Crystal; Symmetry; Method; Remark; Calculated direct band gap [eV]
Pb2Sc2Se5; P-3m1; DFT (LDA); doubtful: the gap is so narrow that the bands may be crossed or inverted; 0.787